NaRaAl4O6N [P63mc, No. 186]
functional: DFT-PBEsol
mass density: 4.73 g/cc

NaInI2 [R-3m]
functional: DFT-r2SCAN
mass density: 4.24 g/cc
ΔE vs. competing phases: 31 meV per atom
crystal binding energy relative to isolated atoms: 2.48 eV per atom

LaNi2Th2N5 [Immm, No. 71]
functional: DFT-r2SCAN
mass density: 9.50 g/cc
ΔE vs. competing phases: -5 meV per atom
crystal binding energy relative to isolated atoms: 6.10 eV per atom
DOS(E_F): 0.30 per eV per atom

Pb2Zn(BO3)2 [R-3]
functional: vdW-DF3-opt2
mass density: 6.30 g/cc
ΔE vs. competing phases: 54 meV per atom

LaTh3N5 [P3m1, No. 156]
functional: DFT-r2SCAN
mass density: 9.10 g/cc
ΔE vs. competing phases: 72 meV per atom
crystal binding energy relative to isolated atoms: 6.76 eV per atom

LaY2O3Br3 [C2/m, No. 12]
functional: DFT-r2SCAN
mass density: 4.89 g/cc
ΔE vs. competing phases: 54 meV per atom
crystal binding energy relative to isolated atoms: 5.94 eV per atom

SrCa3CdF10 [Cm, No. 8]
functional: r2SCAN+rVV10
mass density: 4.12 g/cc
crystal binding energy relative to isolated atoms: 5.18 eV per atom

bct Pa
functional: DFT-r2SCAN
mass density: 15.67 g/cc
ΔE vs. competing phases: 1 meV per atom
crystal binding energy relative to isolated atoms: 6.37 eV per atom
DOS(E_F): 2.16 per eV per atom
experiment: density = 15.4 g/cm³ (293 K, given as specific gravity), cohesive energy = 570 kJ/mol, or 5.91 eV per atom (atomisation enthalpy)

Ac2ScSiAs [P4/nmm, No. 129]
functional: DFT-r2SCAN
mass density: 6.53 g/cc
ΔE vs. competing phases: 40 meV per atom
crystal binding energy relative to isolated atoms: 4.78 eV per atom
DOS(E_F): 0.50 per eV per atom

Pb2Ti7SnO20 [P2/c]
functional: r2SCAN+rVV10
mass density: 6.03 g/cc
ΔE vs. competing phases: 8 meV per atom
crystal binding energy relative to isolated atoms: 6.13 eV per atom

K3Nb3O6(BO3)2 [P31m, No. 157]
functional: r2SCAN+rVV10
mass density: 3.85 g/cc
ΔE vs. competing phases: 4 meV per atom
crystal binding energy relative to isolated atoms: 6.28 eV per atom

Y2Hf4W9Re3 [C2/m, No. 12]
functional: DFT-PBE
mass density: 15.35 g/cc
ΔE vs. competing phases: 19 meV per atom
crystal binding energy relative to isolated atoms: 7.54 eV per atom
DOS(E_F): 0.49 per eV per atom

LaThCu4 [P6/mmm, No. 191]
functional: DFT-r2SCAN
mass density: 8.64 g/cc
ΔE vs. competing phases: 4 meV per atom
crystal binding energy relative to isolated atoms: 4.43 eV per atom
DOS(E_F): 0.61 per eV per atom

CuAuI2 [Cmme, No. 67]
functional: r2SCAN+rVV10
mass density: 7.37 g/cc
ΔE vs. competing phases: 44 meV per atom
crystal binding energy relative to isolated atoms: 2.81 eV per atom

ScPdAs [P63mc, No. 186]
functional: r2SCAN+rVV10
mass density: 7.15 g/cc
crystal binding energy relative to isolated atoms: 5.05 eV per atom
DOS(E_F): 0.04 per eV per atom

YZrF7 [P42nm, No. 102]
functional: DFT-r2SCAN
mass density: 3.73 g/cc
ΔE vs. competing phases: 33 meV per atom
crystal binding energy relative to isolated atoms: 5.98 eV per atom